1. rubidium–osmium neutral-atom pair in isolation, lowest state found, φ defined by V(r) = (Z_1Z_2e²/4πε_0r)φ(r): scalar-relativistic r2SCAN (remark: not checked against measurements; lacks spin-orbit coupling, which matters here) V(r)/[Z₁Z₂e²/(4πε₀r)] at a separation of 1.8 Å 0.000246, V(r)/[Z₁Z₂e²/(4πε₀r)] at a separation of 2 Å 0.000101, V(r)/[Z₁Z₂e²/(4πε₀r)] at a separation of 2.2 Å 1.71e-05, V(r)/[Z₁Z₂e²/(4πε₀r)] at a separation of 2.4 Å -3.92e-05, V(r)/[Z₁Z₂e²/(4πε₀r)] at a separation of 2.6 Å -7.78e-05
2. an isolated pair of neutral Ga and Hf atoms, lowest electronic state found, the interaction energy over the bare nuclei's repulsion: scalar-relativistic r2SCAN (remark: not checked against measurements; lacks spin-orbit coupling, which matters here) V(r)/[Z₁Z₂e²/(4πε₀r)] at a separation of 1 Å 0.00517, V(r)/[Z₁Z₂e²/(4πε₀r)] at a separation of 1.1 Å 0.00360, V(r)/[Z₁Z₂e²/(4πε₀r)] at a separation of 1.2 Å 0.00251, V(r)/[Z₁Z₂e²/(4πε₀r)] at a separation of 1.3 Å 0.00175, V(r)/[Z₁Z₂e²/(4πε₀r)] at a separation of 1.4 Å 0.00122, V(r)/[Z₁Z₂e²/(4πε₀r)] at a separation of 1.5 Å 0.000840
3. nitrogen–chromium neutral-atom pair in isolation, lowest state found, φ defined by V(r) = (Z_1Z_2e²/4πε_0r)φ(r): scalar-relativistic r2SCAN (remark: not checked against measurements) V(r)/[Z₁Z₂e²/(4πε₀r)] at a separation of 0.8 Å 0.0191, V(r)/[Z₁Z₂e²/(4πε₀r)] at a separation of 0.9 Å 0.0113, V(r)/[Z₁Z₂e²/(4πε₀r)] at a separation of 1 Å 0.00634, V(r)/[Z₁Z₂e²/(4πε₀r)] at a separation of 1.1 Å 0.00298, V(r)/[Z₁Z₂e²/(4πε₀r)] at a separation of 1.2 Å 0.000665, V(r)/[Z₁Z₂e²/(4πε₀r)] at a separation of 1.3 Å -0.000856
4. an isolated pair of neutral Ca and Y atoms, lowest electronic state found, the interaction energy over the bare nuclei's repulsion: scalar-relativistic r2SCAN (remark: not checked against measurements) V(r)/[Z₁Z₂e²/(4πε₀r)] at a separation of 2 Å 0.000548, V(r)/[Z₁Z₂e²/(4πε₀r)] at a separation of 2.2 Å 0.000275, V(r)/[Z₁Z₂e²/(4πε₀r)] at a separation of 2.4 Å 0.000114, V(r)/[Z₁Z₂e²/(4πε₀r)] at a separation of 2.6 Å -6.44e-06, V(r)/[Z₁Z₂e²/(4πε₀r)] at a separation of 2.8 Å -0.000108